Computed values

Within HSE06 on r²SCAN+rVV10 geometries, a parallel bilayer of PtS2 in AbC AbC stacking (sites lettered from the bottom, anions in capitals) (remark: not checked against measurements) is found to have a VBM relative to the vacuum level above (at 0.23 of the way from Γ to K) of -6.351 eV, a wavefunction weight on layer 1 from the bottom at the valence band edge Ev of 50 %, a wavefunction weight on layer 2 from the bottom at the valence band edge Ev of 50 %, a conduction-band minimum E_CBM at fractional position 0.50 along Γ→M, with the vacuum level above set to zero of -4.552 eV, a layer-projected weight of the conduction band minimum (CBM) on layer 1 from the bottom of 50 % and a layer-projected weight of the conduction band minimum (CBM) on layer 2 from the bottom of 50 %.
Sb on the Zr site (Sb_Zr) in ordered Hf0.5Zr0.5O2 [No. 4] (chemically ordered alloy) was studied in r2SCAN meta-GGA, where its closest antimony–oxygen distance, charge state +1 equals 1.97 Å, its Δr(Sb) from the lattice site, q = +1 equals 0.10 Å, its closest antimony–oxygen distance, charge state -1 equals 2.09 Å and its Δr(Sb) from the lattice site, q = -1 equals 0.15 Å.
Within r²SCAN+rVV10, the 180° domain wall on (100) in polar orthorhombic (Pca21) Hf0.5Zr0.5O2 (with the tetragonal pattern reversed and the polar layers in register, cations ordered in planes that alternate along c, at +1% biaxial strain across the polar axis) (remark: not checked against measurements) is found to have a γDW of 289.4 mJ/m², a domain-wall propagation barrier for one step of the whole wall, O crossing the cation plane of 31.1 mJ/m², a field that removes the barrier for the whole wall to move at 0 K (with oxygen crossing the cation plane) of 1.8 MV/cm, a ΔP across the domain wall (oxygen crossing the cation plane) of 136.8 μC/cm² and a lattice expansion perpendicular to the wall plane of -7 pm.
Within r²SCAN + Boltzmann transport with electron-phonon scattering, anti-CdI2-type Ti2O (remark: this method missed its lab check) is found to have a phonon-limited electrical resistivity along a at 295 K of 27.2 uOhm cm, a c-axis phonon-limited resistivity at 295 K of 12.2 uOhm cm, a phonon-limited ρ (295 K, from direction-averaged σ) of 19.3 uOhm cm and a phonon-limited electron mean free path at 295 K, calculated as ρλ divided by the phonon-limited resistivity of 8.15 nm.
the elementary step Ru(CH2CHCHCH2)(CO)2* + * → Ru(CH2CHCHCH2)(CO)* + CO* on Ru(0001) was studied in r²SCAN+rVV10//rev-vdW-DF2 (remark: this method puts whole depositions too far uphill), where its ΔE_rxn (species adsorbed separately) equals -0.39 eV.
Within r²SCAN-D4//ωB97X-D3(BJ), the gas-phase electron-impact dissociative ionization e + SnClBr2 → SnBr2⁺ + Cl + 2e (remark: not checked against measurements) is found to have a thermodynamic threshold energy at 0 K of 11.47 eV.
Within ωB97X-D3(BJ), the first-order saddle point for formation of GeCl3 and HCl from GeCl4 and atomic H via gas-phase abstraction (via the spin-doublet route) is found to have a modulus of the imaginary frequency ω‡ of 1060 1/cm, a q_Hirshfeld (first reactant fragment) of -0.04 e and a net spin population on the first reactant fragment of 0.48.
the gas-phase dissociation SiI(OMe)2⁺ → SiI(OMe) + OCH3⁺ (rearranged) was studied in ωB97M-V//ωB97X-D3(BJ) (remark: not checked against measurements), where its energy change on dissociation at 0 K equals 3.47 eV.